Within r2SCAN+D4, α-quartz silicon dioxide(0001) (space group P3$_{2}$21, #154) (slab thickness = 5.5 Å) is found to have an EA of 4.4 eV. Measurements on SiO2 (amorphous) find an electron affinity of 0.9 eV (300 K, approximate).